* Y₈Ge₅Te (I-4), Ge-site Ni (Ni_{Ge}) (site 1 of 2), 1 of 10 replaced: r2SCAN+rVV10 energy of substitution 1.95 eV